Calculated properties

| formula | space group | case | experimental value | method | result |
|---|---|---|---|---|---|
| CuHgZnBeAlTe₅ | C2, No. 5 | - | - | DD-RSH-CAM with spin-orbit coupling | computed excess of the smallest direct bandgap over the fundamental bandgap at the DD-RSH-CAM level 0.00 eV |
| NaSr₃SiS₃ | P1̄, No. 2 | - | - | r2SCAN | elastic shear modulus 21 GPa; modulus of elasticity 53 GPa |
| BaZrGe3O9 | P-6c2 | - | - | DD-r²SCANH with spin-orbit coupling | computed VBM–CBM gap 7.37 eV |
| BaLa₂Si₂₈N₄₀ | P1, No. 1 | - | - | r2SCAN | modulus of elasticity 257 GPa |
| Na₄Cu₂SbP | Amm2, No. 38 | - | - | r2SCAN | E_form -0.42 eV per atom |
| AgPd₇O₁₂ | P2/m, No. 10 | - | - | r²SCAN+U | net magnetization 0.00 μB per atom |
| Ba2MgTeO6 | P-3m1 | - | - | r2SCAN | E_form -2.51 eV per atom |
| anti-CdI2-type dititanium oxide | P3̄m1, No. 164 | (011̄1) surface plane | - | PBEsol | vacuum work function 3.56 eV |
| Ba₂Sr₆Hf₂Sn₂O₁₄SeS | C2, No. 5 | (100) surface plane | - | r2SCAN | E_surf 1.16 J/m^2 |
| Hf₃Ni₃As₄ | I4̄3d, No. 220 | - | - | r²SCAN+rVV10 | V/N 15.7 Å3/atom |
| zinc germanium arsenide (ZnGeAs₂) | Pmc2₁, No. 26 | - | ZnGeAs2 (chalcopyrite, I-42d): band gap = 1.16 eV | r2SCAN | computed VBM–CBM gap 0.00 eV |
| RhTc₂O₆ | P3̄1m, No. 162 | - | - | r2SCAN | K_0 251 GPa |